HSE06 with spin–orbit coupling gives the junction between In₀.₁₈₇₅Al₀.₃₁₂₅Ga₀.₅As₀.₃₁₂₅Sb₀.₆₈₇₅ and In₀.₀₆₂₅Al₀.₆₈₇₅Ga₀.₂₅As₀.₀₆₂₅Sb₀.₉₃₇₅ (substrate: GaSb(001)) an electron barrier from the first layer into the second of 0.503 eV, a hole barrier from the first layer into the second of 0.0505 eV, a theoretical first layer's gap of 0.798 eV and a theoretical second layer's gap of 1.35 eV. r2SCAN+rVV10 predicts that cubic LiCl(100) deposited on monoclinic InNbO₄(110), lattice match 2 has a work of separation of 0.632 J/m², a shortest distance across of 1.88 Å and an interface dipole of 0.670 eV. r2SCAN+rVV10 predicts that tetragonal Cr₅B₃(001) deposited on cubic Au(100), lattice match 4 has a work of separation of 3.78 J/m², a shortest distance across of 2.52 Å and a contact potential of -0.574 eV. r2SCAN+rVV10 with HSE06 band edges gives the hexagonal AgCoO₂(0001)/rhombohedral Al₂O₃(0001) heterojunction a valence offset (film less substrate) of 2.75 eV and a conduction offset (film less substrate) of -2.66 eV. HSE06 with spin–orbit coupling predicts that the junction between GaSb and Zn₀.₂₅Cd₀.₆₂₅Mg₀.₁₂₅Se (substrate: GaSb(110)) (remark: this method failed a lab check: barrier for electrons) has an electron barrier from the first layer into the second of -0.591 eV. r2SCAN+rVV10 gives R-3c PrAlO3(11-20) on Cmc21 Si2N2O(110), fit 2 a work of separation of 1.85 J/m², a shortest distance across of 1.67 Å and an interface dipole of -0.667 eV. r²SCAN gives the (011) AlBaF₆Li surface (P2₁/c) a surface energy of 0.5 J/m². r2SCAN+rVV10 predicts that cubic Li(100) deposited on monoclinic MgV₂O₆(10-1) (remark: this method failed a lab check: work of separation) has a work of separation of 2.85 J/m². r²SCAN gives the Ti₃Pt–Al₂O₃ interface (remark: a learned potential made the glass; this method failed a lab check: effective work function on HfO₂) an effective work function of 3.80 eV. r2SCAN+rVV10 with HSE06 band edges predicts that P63/mmc WS2(0001) on P4/nmm LaOF(101) has a valence offset (film less substrate) of 1.44 eV and a conduction offset (film less substrate) of -3.45 eV. r2SCAN+rVV10 with HSE06 band edges gives P63/mmc MoS2(0001) on 6H SiC(0001)B a valence offset (film less substrate) of 0.104 eV and a conduction offset (film less substrate) of -1.36 eV. r²SCAN predicts that CdMgS₄Zn₂ (I-4) has a volume of 22 Å³ per atom. r2SCAN+rVV10 predicts that tetragonal Cu₂ZnGeSe₄(101) deposited on tetragonal CuGaSe₂(101) has a work of separation of 1.35 J/m², a shortest distance across of 2.38 Å and an interface dipole of 0.400 eV. HSE06 with spin–orbit coupling predicts that the junction between Al₀.₁₂₅Ga₀.₈₇₅As₀.₂₅P₀.₇₅ and AlGaP (50% Al) (substrate: GaP(001)) has an electron barrier from the first layer into the second of -0.224 eV, a hole barrier from the first layer into the second of 0.432 eV, a theoretical first layer's gap of 2.00 eV and a theoretical second layer's gap of 2.21 eV. r2SCAN+rVV10 with HSE06 band edges predicts that the cubic LiF(100)/cubic Li₂S(111) heterojunction has a valence offset (film less substrate) of -4.61 eV and a conduction offset (film less substrate) of 2.92 eV. r2SCAN+rVV10 predicts that cubic NbN(100) deposited on orthorhombic NdScO₃(100) has a shortest distance across of 2.05 Å and an interface dipole of 0.155 eV. r²SCAN predicts that CeSb (Fm-3m) has a volume of 34 Å³ per atom. r2SCAN+rVV10 predicts that Ir(111) on top of Li₂CO₃(001) has a spacing of 2.55 Å. an optimally tuned hybrid with spin-orbit coupling predicts that Al₂Te₆Zn₃ (R3) has a theoretical band gap of 2.7 eV. r2SCAN+rVV10 predicts that cubic Cu(111) deposited on orthorhombic CaBr₂(010) has a shortest distance across of 2.58 Å and an interface dipole of -0.0387 eV. r2SCAN+rVV10 with HSE06 band edges gives the tetragonal BiOCl(001)/cubic Si(100) heterojunction, lattice match 2 a valence offset (film less substrate) of -3.14 eV and a conduction offset (film less substrate) of -0.895 eV. r²SCAN gives L21 AlHfPd₂ a shear modulus of 22 GPa and a Young's modulus of 63 GPa. r2SCAN+rVV10 with HSE06 band edges gives the tetragonal Pb₂ZrTiO₆(100) [perovskite (110)]/orthorhombic Sr₂Ta₂O₇(010) heterojunction a valence offset (film less substrate) of 1.75 eV. HSE06 with spin–orbit coupling gives the junction between SiGe (87.5% Ge) and Ge (substrate: Si(110)) an electron barrier from the first layer into the second of 0.0124 eV, a hole barrier from the first layer into the second of -0.167 eV, a theoretical first layer's gap of 0.328 eV and a theoretical second layer's gap of 0.173 eV.